Simulation summary

With PBE+D3(BJ), we obtain for W3MoSe8 [Pmm2] (+4.5% biaxial strain in the (010) plane) a longest distance from Mo to its first shell of neighbours of 2.569 Å and a strain normal to the (010) plane of -1.647 %.
Calculations on TiSiC2 [P6_3mc] with PET-OMat-S+D3(BJ) (machine-learned potential) (remark: without LO-TO splitting) yield a top optical phonon of 801 cm-1.